Calculated properties

We ran r2SCAN on Ca2RuSnN (P4/mmm) and found that its Ranganathan–Ostoja-Starzewski anisotropy index is 3.8.

When tetragonal Al₃CuNi₄ (P4/mmm) is calculated with r2SCAN, the Ranganathan–Ostoja-Starzewski anisotropy index is 6.7.

When cubic Fe₄InZr (F4̄3m) is calculated with r2SCAN, the Ranganathan–Ostoja-Starzewski anisotropy index is 1.3.

We ran r2SCAN on tetragonal Cu₂HfSc₃ (P4/mmm) and found that its Ranganathan–Ostoja-Starzewski anisotropy index is 0.06.

When monoclinic Ge₂NiTi₂ (C2/m) is calculated with r2SCAN, the Ranganathan–Ostoja-Starzewski anisotropy index is 0.19.

When YFe2Co2 (I4/mmm) is calculated with r2SCAN, the Ranganathan–Ostoja-Starzewski anisotropy index is 0.33.